First-principles data

Calculations on ordered ZrFeGe0.5Si0.5 in P-6, no. 174 with DFT-r2SCAN yield a stabilisation energy of non-collinear magnetic order with respect to the lowest-energy collinear order of 0.0 meV per magnetic atom, a non-collinear energy gain ΔE at fixed cell and atomic positions of 0.0 meV per magnetic atom, a stabilisation energy of non-coplanar magnetic order with respect to the lowest-energy planar or collinear order of 0.0 meV per magnetic atom, a stabilisation energy of the lowest-energy order found (collinear or non-collinear) with respect to the candidate's own magnetic order of 0.0 meV per magnetic atom, a m_net per magnetic atom (spins free to rotate) of 0.00 μ_B and a net magnetization after relaxing the spin orientations of 0.00 T. With r²SCAN+U, we obtain for CoNi16Si7O32 in Cm, no. 8 a stabilisation energy of non-collinear magnetic order with respect to the lowest-energy collinear order of 0.0 meV per magnetic atom, a non-collinear energy gain ΔE at fixed cell and atomic positions of 0.0 meV per magnetic atom, a stabilisation energy of non-coplanar magnetic order with respect to the lowest-energy planar or collinear order of 0.0 meV per magnetic atom, a stabilisation energy of the lowest-energy order found (collinear or non-collinear) with respect to the candidate's own magnetic order of 0.0 meV per magnetic atom, a m_net per magnetic atom (spins free to rotate) of 0.00 μ_B and a net magnetization after relaxing the spin orientations of 0.00 T. With DFT-r2SCAN, we obtain for Ir2Fe5Mn in P4/mmm, no. 123 a stabilisation energy of non-collinear magnetic order with respect to the lowest-energy collinear order of 0.0 meV per magnetic atom, a non-collinear energy gain ΔE at fixed cell and atomic positions of 0.0 meV per magnetic atom, a stabilisation energy of non-coplanar magnetic order with respect to the lowest-energy planar or collinear order of 0.0 meV per magnetic atom, a stabilisation energy of the lowest-energy order found (collinear or non-collinear) with respect to the candidate's own magnetic order of 0.0 meV per magnetic atom, a m_net per magnetic atom (spins free to rotate) of 1.83 μ_B and a net magnetization after relaxing the spin orientations of 1.25 T.